Sr3CaPt2Pd (R3m) by vdW-DF-C09 → formation energy from the elements -0.68 eV atom⁻¹
LiGdO2 (Pnma) by DFT (PBEsol) → formation energy from the elements -2.96 eV atom⁻¹
keatite (silica) by SevenNet-0+D3(BJ) (machine-learned potential) (remark: doubtful: it relaxed to a cell whose proportions differ from the given one's by over 8%) → formation energy from the elements -2.85 eV atom⁻¹; vs lab value: SiO2 (amorphous, vitreous): formation enthalpy = -903.49 kJ/mol (298 K)
hexagonal YGaO3 (P63cm) by SCAN+rVV10 (remark: doubtful: it includes the strain energy of another functional's geometry) → formation energy from the elements -3.10 eV atom⁻¹
Ti4N5 (I4/m) by hybrid DFT (HSE06) (remark: doubtful: it includes the strain energy of another functional's geometry) → formation energy from the elements -1.62 eV atom⁻¹
CaAuAgIn (F-43m) by DFT (r2SCAN) → formation energy from the elements -0.49 eV atom⁻¹
PbBi2Po4 (R-3m) by DFT (LDA) → formation energy from the elements -0.15 eV atom⁻¹
TaNiP (Pnma) by hybrid DFT (HSE06) (remark: doubtful: it includes the strain energy of another functional's geometry) → formation energy from the elements -0.89 eV atom⁻¹
Si2C3 (Cm) by DFT (r2SCAN) → formation energy from the elements 0.17 eV atom⁻¹
La3AuAl3Si2 (P-62m) by mBEEF (remark: doubtful: it includes the strain energy of another functional's geometry) → formation energy from the elements -0.69 eV atom⁻¹
Mg2Sn2GeO8 (C2) by MS2 (remark: doubtful: it includes the strain energy of another functional's geometry) → formation energy from the elements -2.03 eV atom⁻¹
TiMn2Sb (Fm-3m) by DFT (r2SCAN) (remark: doubtful) → formation energy from the elements -0.24 eV atom⁻¹
InGa4P4As (Cm) by r²SCAN+SOC (remark: doubtful: it includes the strain energy of another functional's geometry) → formation energy from the elements -0.47 eV atom⁻¹
Y6Al2N (Fm-3m) by hybrid DFT (HSE06) (remark: doubtful: it includes the strain energy of another functional's geometry) → formation energy from the elements -0.63 eV atom⁻¹
Al4B2N2As3P (P1) by hybrid DFT (HSE06) → formation energy from the elements -0.54 eV atom⁻¹
RuIr3 (Pm-3m) by hybrid DFT (HSE06) (remark: doubtful: it includes the strain energy of another functional's geometry) → formation energy from the elements -0.02 eV atom⁻¹
Nb2Ni2GeSi (Pmc21) by DFT (LDA) (remark: doubtful: it includes the strain energy of another functional's geometry) → formation energy from the elements -0.68 eV atom⁻¹
2H-BaNiO3 (P63/mmc) by DFT (r2SCAN) → formation energy from the elements -1.96 eV atom⁻¹
Ti2Nb2CN3 (C2/m) by r²SCAN+SOC (remark: doubtful: it includes the strain energy of another functional's geometry) → formation energy from the elements -1.40 eV atom⁻¹
Hf3ZrS2Se6 (Pm), two-dimensional (2D) nanosheet, 1 monolayer by TPSS (remark: doubtful: it includes the strain energy of another functional's geometry) → formation energy from the elements -1.45 eV atom⁻¹
MnAgAl2 (P4/mmm) by PET-OMat-S (machine-learned potential) → formation energy from the elements -0.19 eV atom⁻¹
HfMoO4 (I41/amd) by DFT (r2SCAN) → formation energy from the elements -2.82 eV atom⁻¹
Ti4Ni5Ag3Al4 (P-43m) by r²SCAN+rVV10 → formation energy from the elements -0.37 eV atom⁻¹
Sr2Pt4NiGe3 (P-4m2) by LAK → formation energy from the elements -0.74 eV atom⁻¹
Cs4H3Br (Pmmm) by DFT (PBEsol) → formation energy from the elements -0.60 eV atom⁻¹
FrAg3S2 (P-3m1) by PET-MAD-S 1.6 (machine-learned potential) (remark: doubtful: it relaxed to a cell whose proportions differ from the given one's by over 8%) → formation energy from the elements -0.50 eV atom⁻¹
aluminum thiophosphate (AlPS4) (C2/m), two-dimensional (2D) nanosheet, 1 monolayer by rVV10 → formation energy from the elements -0.61 eV atom⁻¹
Ru2IrRhCo3 (Pm) by DFT (PBEsol) → formation energy from the elements 0.10 eV atom⁻¹
BaMgSeSO8 (R3) by DFT (LDA) (remark: doubtful: it includes the strain energy of another functional's geometry) → formation energy from the elements -2.13 eV atom⁻¹
CrRh8 (I4/mmm) by MACE-MPA-0 (machine-learned potential) → formation energy from the elements -0.05 eV atom⁻¹
Si2GeSn (Ama2) by DFT (PBEsol) → formation energy from the elements 0.15 eV atom⁻¹
Co5Pd2 (C2/m) by PET-OMat-S (machine-learned potential) → formation energy from the elements 0.05 eV atom⁻¹